First-principles data

crystal  space group  method  most intense Raman peak [cm^-1]  percentage contribution of the strongest mode to the total integrated Raman intensity  Raman scattering efficiency of the most intense mode [×10⁻⁹ per cm per sr]  Raman efficiency (total) [×10⁻⁹ per cm per sr]  average electronic dielectric constant  experiment
α-quartz silica  P3_221  DFT (r2SCAN)  463  49  34  70  2.38  electronic permittivity = 2.4 (α-quartz)